According to DFT-PBEsol, ZrNbN2 (P4/mmm) (+2.25% shear strain between [110] and [001]) has a density of states within about 0.2 eV of the Fermi level of 0.438 states/eV per atom, a mean Fermi velocity of 8.458 10⁵ m/s, an energy relative to the unstrained cell of 1.722 meV/atom and a shear stress of 2.389 GPa.
According to HSE12, Ca$_4$SbAs (#123) has a density of states within about 0.2 eV of the Fermi level of 0.331 states/eV per atom, a shear modulus (Hill average) of 24.21 GPa, a Young's modulus (Hill average) of 60.25 GPa, an elastic constant C11 of 69.90 GPa, an elastic constant C12 of 34.51 GPa and an elastic constant C13 of 13.53 GPa.
According to DFT-HSE06, TaAg2Cu3 (P4mm) has a density of states within about 0.2 eV of the Fermi level of 0.439 states/eV per atom.
At the optB86b-vdW level, WReS$_3$Te (#156) shows a density of states within about 0.2 eV of the Fermi level of 0.360 states/eV per atom.